Calculations on LaBiCl6 (C2/m) with r2SCAN shifted to the HSE06 gap with spin–orbit coupling yield a n (E ∥ b, λ = 589 nm) of 1.99, a refractive index at 589 nm for light polarized at 31° to a of 2.09 and a n (λ = 589 nm, E at 47° to c) of 2.11.
Calculations on MoPt6Cu (P4/mmm) with r²SCAN yield an average net Bader charge per Mo atom of 1.33 e, an average net Bader charge per Pt atom of -0.29 e and an average net Bader charge per Cu atom of 0.44 e.
Calculations on Ba2V3F10 (C2/m) with r2SCAN+U yield a maximum local spin magnetic moment μ_spin within a sphere of 2.25 μ_B.
Calculations on KAcPdO3 (C2/m) with r2SCAN with spin–orbit coupling yield a r2SCAN E_g w/ SOC of 0.55 eV.
Calculations on VWAl (Cmcm) with r²SCAN yield a 3d orbital population per V atom (occupied states) of 3.9, an E_F-referenced center of mass of the occupied V 3d partial DOS of -1.91 eV, a 5d orbital population per W atom (occupied states) of 5.1, an E_F-referenced center of mass of the occupied W 5d partial DOS of -2.46 eV, a 3p orbital population per Al atom (occupied states) of 2.3 and an E_F-referenced center of mass of the occupied Al 3p partial DOS of -4.02 eV.
Calculations on manganese metasilicate (Pbcn) with r2SCAN+U yield a b-axis hole mass m_h,b of 8.9 m_0, a hole eff. mass (a direction) of 9.9 m_0 and a c-axis hole mass m_h,c of 17 m_0.
Calculations on Zn2Ga2O5 (R3m) with r²SCAN yield a stiffness coefficient c11 of 261 GPa, a stiffness coefficient c12 of 180 GPa, a stiffness coefficient c13 of 116 GPa, a stiffness coefficient c33 of 311 GPa, a stiffness coefficient c44 of 51.2 GPa and a stiffness coefficient c14 of 6.5 GPa.
Calculations on K2TlBO3 (Pmmn) with r²SCAN yield a hole eff. mass (a direction) of 0.54 m_0, a b-axis hole mass m_h,b of 8.9 m_0 and a c-axis hole mass m_h,c of 9.0 m_0.